First-principles data

| crystal | space group | system | theory | result |
|---|---|---|---|---|
| Mg3CdTe4 | P-4m2 | interstitial H | HSE06 | (+/-) transition level above the valence band 1.39 eV; (+/-) transition level below the conduction band 1.38 eV |
| CsBiF₆ | R3̄ | Zr incorporated on the Bi sublattice | r²SCAN with HSE06 band edges | (+/0) donor level above the valence band 1.37 eV; (+/0) donor level below the conduction band 4.03 eV; (0/-) acceptor level above the valence band 2.78 eV; (0/-) acceptor level below the conduction band 2.62 eV |